Calculated properties

With revPBE, we obtain for a 2D sheet of CrOCl (chromium(III) oxide chloride) a magnetic moment per atom of 1.0 μB per atom.
Calculations on Mn<sub>6</sub>ZnGeC<sub>2</sub> [P4/mmm] with DFT-r2SCAN yield a magnetic moment per atom of 1.3 μB per atom.
With vdW-DF-C09, we obtain for HfZr<sub>2</sub>MoO<sub>8</sub> [P-4m2] a magnetic moment per atom of 0.2 μB per atom.
With SCAN, we obtain for NiAs-type chromium monoantimonide (+1.2% (10-10) biaxial strain) a magnetic moment per atom of 1.5 μB per atom.
With PBE+U, we obtain for PbFe2TiO6 [R3] (-0.5% biaxial strain in the (0001) plane) a magnetic moment per atom of 0.0 μB per atom.
Calculations on cubic dipotassium hexabromorhenate with HSE06@PBE (remark: not the ground state) yield a magnetic moment per atom of 0.3 μB per atom.
With DFT-PBE, we obtain for V5Mn5Si6 [P31m] (remark: not the ground state) a magnetic moment per atom of 0.4 μB per atom.
Calculations on MnAsS [Pnma] with DFT-PBE (remark: not the ground state) yield a magnetic moment per atom of 1.3 μB per atom.
With DFT-PBE, we obtain for Fe<sub>2</sub>Ru<sub>3</sub>Ni<sub>3</sub> [Pmmm] (uniaxial strain ∥ [010]: -2.4%) a magnetic moment per atom of 0.8 μB per atom.
Calculations on Fe6TeSe5 [R3] (at 4 GPa) with DFT-PBE yield a magnetic moment per atom of 0.0 μB per atom.
With DFT-HSE06, we obtain for Ba<sub>2</sub>FeTaO<sub>6</sub> (barium iron tantalate) [P4/mmm] (shear strain of +4.5% between the [001] and [110] directions) a magnetic moment per atom of 0.5 μB per atom.
Calculations on HgMnS<sub>2</sub> [Cm] (-2.4% equibiaxial strain in (001), other strain components zero) with RPBE yield a magnetic moment per atom of 0.0 μB per atom.